Computed values

crystal, symmetry, functional, remark, volume [Å³ per atom]
Cu₂GeHgSSe₃, Cm, PET-MAD-S 1.6 (machine-learned potential), -, 22.4
MnNi₄Pd₄Pt₅, Amm2, MACE-MPA-0 (machine-learned potential), -, 14.2
Cu₃ScY₂, P4/mmm, PBEsol, -, 18.9
CuRu₅W₂, Amm2, HSE06, -, 13.6
wolframite-type NiMoO4, P2/c, r2SCAN, not the ground state, 10.5
Hg₂SSeTe₂Zn₂, P1, Stillinger-Weber (force field), -, 27.3
HfTa4Ir5, P4/mmm, PBEsol, -, 15.8
CuI2Br, P21/m, TM, -, 30.5
BiRhO3, Pnma, PBEsol, -, 12.0
FrGaSSe, P1̄, PBEsol, -, 32.6
Au4Ag2LiCd2, Cm, r2SCAN, -, 17.6
Co₂LaPSi, I4mm, PBEsol, -, 15.2